Computed values

Formula  Space group  Case  Method  Remark  Surface energy [J/m²]
SnNi₂Ca(0001)  P6₃/mmc, no. 194  spin-paired calculation  r²SCAN  -  0.95
SnGa₃Sr₂(111)  Fmmm, no. 69  -  r²SCAN  -  0.72
PtTeBr2  P-1  (001) surface  r2SCAN+rVV10  -  0.17
CuPbTlAs₂S₅(111)  P-1, no. 2  -  r2SCAN+rVV10  -  0.28
In4Se3  Pnnm  (010) surface  GGA-PBEsol  -  0.27
Co₆Fe₅TiDy(121)  Imm2, no. 44  -  r²SCAN  -  2.23
Au3AsTe4  Pmn21  (021) surface  r2SCAN+rVV10  perhaps lowered by a distortion  0.27
wolframite-type indium tantalate(11-1)  -  -  r²SCAN  -  1.07
CdCu₂SiSeS₃(001)  Cm, no. 8  -  r²SCAN  may be polar  0.99
CrTiAs₂(001)  Pmma, no. 51  -  r²SCAN  -  1.13
Ga₂CaP₂(21-30)  P6₃/mmc, no. 194  -  r2SCAN+rVV10  -  1.09
YVFe11  Imm2  (103) surface  r²SCAN  -  2.28
Ni₄Co₄Fe(301)  I4/mmm, no. 139  -  r²SCAN  -  2.25
InHgNa(101)  Pnma, no. 62  -  r²SCAN  -  0.41
ZrNd₂CaN₄(010)  Fmm2, no. 42  -  r²SCAN  -  1.03
MgScSbTe(20-21)  P6₃mc, no. 186  -  r2SCAN+rVV10  -  0.75
TlSe-type GaInSe₂(110)  -  -  r2SCAN+rVV10  -  0.26
W₄Ta₅(301)  I4/mmm, no. 139  -  r²SCAN  -  2.99
In₃Sr₄Li(0001)  R-3m, no. 166  -  r2SCAN+rVV10  -  0.57
Zr₃Mg(110)  Pm-3n, no. 223  -  r²SCAN  -  1.61
K2InSb  Pbcm  (021) surface  r²SCAN  -  0.30
HgMg₃O₄(10-1)  Cm, no. 8  -  r²SCAN  -  1.08
MnFe4  Fmmm  (011) surface  r²SCAN  -  2.22
CuNi₇Co₄(01-14)  P-3m1, no. 164  -  r²SCAN  -  2.15